First-principles data

Compound & System & Method & Remark & Result \\
\hline
layer of adsorbed SiCl on silicon-terminated NbSi$_{2}$ (10-12) & simulation cell of 1.53 nm² in the surface plane & rev-vdW-DF2 & not checked against measurements; the surface itself rearranges; at best metastable in rev-vdW-DF2 & coverage-dependent average formation energy per adsorbate, θ = 11.1 nm⁻², relative to SiH$_{4}$, HCl and H$_{2}$ in the gas phase -0.97 eV \\
CFCOH(ads) → CFCO(ads) + H(ads) on the Rh(211) surface & - & r2SCAN+rVV10//rev-vdW-DF2 & not checked against measurements; the slab's lower magnetic state isn't used & reaction energy for separately adsorbed reactants and products -0.37 eV \\
gas-phase DEA reaction SnCl$_{3}$Br + e⁻ → SnCl$_{2}$Br⁻ + Cl & - & PBE0-D3(BJ)//ωB97X-D3(BJ) & not checked against measurements & 0 K thermochemical threshold energy -0.51 eV \\
the reactant complex of the gas-phase ligand exchange Ni(CH2CHCH2)Cp + AlH3 → NiH(CH2CHCH2) + AlH2Cp & singlet & PBE0-D3(BJ)//ωB97X-D3(BJ) & not checked against measurements & 298 K enthalpy referenced to the isolated reactants -45.5 kJ/mol \\
amorphous In-Ga-Zn oxide (In:Ga:Zn = 1:3:2) & Ga atom (neighbours O at 1.87, 1.88, 1.90 and 1.90 Å; nearest metal Zn at 2.89 Å; 4.84 Å from the defect) at an O vacancy holding one H (charge 0; as H on metal; the missing O was bonded to 3 Ga; nearest metals Ga at 1.9 Å, Ga at 1.9 Å, Ga at 2.0 Å, Ga at 3.3 Å and Ga at 3.3 Å) & r2SCAN & not checked against measurements; a learned potential made the glass; it may ionize in a larger cell; this method's Ga and In couplings were 30 to 70% too small in two measured radicals; the isotropic part lacks core polarization; this form is never the stable one in HSE06 & ⁶⁹Ga isotropic hyperfine coupling constant 147 MHz; ⁶⁹Ga principal HFCC (smallest in magnitude) 144 MHz; ⁶⁹Ga hyperfine principal value (intermediate in magnitude) 144 MHz; ⁶⁹Ga hyperfine principal value (largest in magnitude) 154 MHz \\
H⁻ + RuHF⁺ ion-pair channel of gas-phase RuH$_{2}$F under electron impact & - & ωB97M-V//ωB97X-D3(BJ) & not checked against measurements; a species has a lower, rearranged form & 0 K thermochemical threshold energy 10.58 eV \\
2H-WS2 (P63/mmc) with P on 2.08% of the S sites (7.7×10²⁰ cm⁻³) & bulk layered crystal, periodic array of neutral dopants, at the undoped r2SCAN+rVV10 lattice, no spin-orbit coupling & HSE06 on r2SCAN+rVV10 geometries & not checked against measurements & change in VBM energy due to doping, with the host atom cores as reference 0.164 eV; remaining spectral weight at the top of the valence band 94 %; projection of the VBM state onto P 3.7 %; E$_{C}$(doped) − E$_{C}$(undoped) with the host cores aligned 0.030 eV; unfolded spectral weight of the conduction band minimum 98 %; phosphorus character of the conduction band edge 0.2 % \\
gaseous MnH(CO)3⁻ & doublet, anion of: tricarbonylhydridomanganese & PBE0-D3(BJ)//ωB97X-D3(BJ) & - & change in electronic energy from doublet to quartet 0.37 eV \\